RPBE run on platinum (Fm-3m, #225), in shear on (111) along [11-2], other stresses relaxed (remark: so low a stress is rough, and there may be a later peak; sensitive to the electronic smearing) finished: true shear stress at a shear strain of 1.4% = 0.55 GPa, true shear stress at a shear strain of 3.5% = 1.08 GPa, true shear stress at a shear strain of 4.4% = 1.19 GPa, true shear stress at a shear strain of 5.2% = 1.22 GPa, true shear stress at a shear strain of 6.1% = 1.19 GPa, true shear stress at a shear strain of 7% = 1.13 GPa
detailed balance with unit sticking on rev-vdW-DF2 run on BI3 adsorbed on Cu(111) (remark: this method missed its lab check on binding energies; some starts fell apart, so it may be short-lived) finished: log10 of the rate constant for desorption in s⁻¹ at 200 °C = -3.5, log10 of the rate constant for desorption in s⁻¹ at 300 °C = -0.1, log10 of the rate constant for desorption in s⁻¹ at 400 °C = 2.3
harmonic transition-state theory on rev-vdW-DF2 run on SiF2(CH3)2* → SiF2CH3* + CH3* on Ru(0001) (remark: this method missed its lab check on barriers) finished: lg(k_fwd/s⁻¹) at 200 °C = 3.1, lg(k_fwd/s⁻¹) at 300 °C = 4.4, lg(k_fwd/s⁻¹) at 400 °C = 5.3, base-10 logarithm of the per-site reverse rate constant in s⁻¹ at 300 °C and unit coverages = -2.3, log10 of the reactive sticking coefficient at 300 °C = -8.2
scalar-relativistic MP2 run on Ca + Nb system (two neutral atoms in free space), lowest electronic state found, relative to the separate atoms (remark: not checked against measurements) finished: interaction energy at a separation of 0.4 Å = 2762.6 eV, interaction energy at a separation of 0.45 Å = 1972.2 eV, interaction energy at a separation of 0.5 Å = 1454.8 eV, interaction energy at a separation of 0.6 Å = 842.9 eV, interaction energy at a separation of 0.7 Å = 513.7 eV, interaction energy at a separation of 0.8 Å = 316.4 eV
PBE0-D3(BJ)//ωB97X-D3(BJ) run on H + RhCl3 → HCl + RhCl2 (abstraction, gas phase) (remark: the same calculation in ωB97M-V missed its lab check on transition metals' reaction enthalpies; a ground state's spin is unsure) finished: enthalpy change of the reaction at 298 K = -229.3 kJ/mol
LAK on r2SCAN geometries run on a-InGaZnO (In:Ga:Zn = 1:1:2), O atom (bonded to 2 In and 1 Zn; 2.84 Å from the defect) at an O vacancy (charge 0; the missing O was bonded to 2 In and 2 Zn; nearest metals Zn at 1.7 Å, In at 2.0 Å, In at 2.1 Å, Zn at 2.4 Å and In at 3.2 Å) (remark: such values missed their lab check; a learned potential made the glass) finished: ¹⁷O QCC (C_Q) = 3.74 MHz
r2SCAN on HSE06 geometries run on monoclinic HfO2 (P21/c), interstitial F next to interstitial H, charge +1, spin 1/2, about C1 symmetry, nucleus: Hf with 7 O at 2.05 to 2.24 Å, 3.06 Å from the atom with the most spin (remark: the isotropic part lacks core polarization) finished: Hf-177 isotropic HFCC = -5.86 MHz, dipolar ¹⁷⁷Hf hyperfine coupling constant T (A∥ = a_iso + 2T) = -0.18 MHz
r2SCAN run on sinoite (disilicon dinitride oxide), interstitial tin (Sn(i)), in the lowest form on its migration path (remark: not checked against measurements) finished: lowest eigenvalue of the elastic dipole tensor in charge state +2, with the Fermi level at the VBM (positive for lattice expansion) = 1.9 eV, P_2 (principal elastic dipole components ordered P_1 ≤ P_2 ≤ P_3, positive = expansive), q = +2, E_F = E_VBM = 2.4 eV, largest principal value of the elastic dipole tensor in charge state +2 with the Fermi level at the VBM (positive for lattice expansion) = 10.2 eV
r2SCAN+rVV10 run on CoCl2(10-14), top Co atom (originally bonded to 5 Cl) carrying 2 Br (the surface has 2 Cl fewer), 1.49 nm² cell finished: Bader charge on Co = 1.15 e, total Bader charge of the ligands = -1.06 e, displacement of the Co atom away from the surface = 0.03 angstrom, smallest bond length linking the cobalt atom to the surface = 2.31 angstrom, number of bonds anchoring the cobalt atom to the surface that remain = 3
HSE06-D3(BJ)//r2SCAN+rVV10 run on amorphous Al2O3 with 7.2 OH per nm², MoO2Cl2 adsorbed on a full inhibitor layer of pyridine (bound by pyridine → pyridine*; 0.9 per nm²), 1.11 nm² cell (remark: not checked against measurements; one patch of a glass that a learned potential made; the slab has a lower form) finished: adsorption energy for molecular (undissociated) adsorption, negative if favorable = -1.91 eV
PBEsol (partly with r2SCAN force constants) + T-matrix and Boltzmann transport run on zinc-blende GaAs (F-43m), Cl on As's site, charge +2, no free-carrier scattering, 1e20 defects/cm³ (remark: the same calculation in r2SCAN missed its lab check on dopants that give free carriers; the defect's scattering is probably a little low) finished: lattice thermal conductivity reduction at 300 K = 50 %, increase in inverse thermal conductivity at 300 K = 28 m K/kW
PBE0-D3(BJ)//ωB97X-D3(BJ) run on gas-phase electron-impact dissociative ionization e + SiFClBr2 → SiFClBr⁺ + Br + 2e (remark: not checked against measurements) finished: thermochemical onset at 0 K = 12.02 eV